r²SCAN+SOC predicts that the (1 0 0) facet of tetragonal zirconium platinum germanide Zr<sub>2</sub>PtGe<sub>2</sub> in P4/mbm (t<sub>film</sub> = 6.5 Å) (remark: doubtful: it includes the strain energy of another functional's geometry) has a surface energy of 1.58 J/m².
SevenNet-0+D3(BJ) (machine-learned potential) predicts that the (010) surface of Ba2Si in Pnma (7.9 Å film) has a surface energy of 0.47 J/m².